Within HSE06, a substitutional H on an O site in amorphous indium tungsten oxide (In/W = 5/1) (mean of the values at the individual sites) (remark: a learned potential made the glass; not checked against measurements; only 6 of 12 sites gave a value) is found to have a reaction energy per H for filling the vacancy from H2 gas (negative = favorable), charge state +2 when empty and +1 when filled, Fermi level at the CBM of -0.55 eV.
Within r2SCAN on HSE06 geometries, Rh at an interstitial site in 4H-silicon carbide (4H, q = +2, S = 1/2, approx. Cs point group) is found to have a summed spin population Σρ(C) of 0.30 electrons, a summed spin population Σρ(Rh) of 0.51 electrons and a summed spin population Σρ(Si) of 0.20 electrons.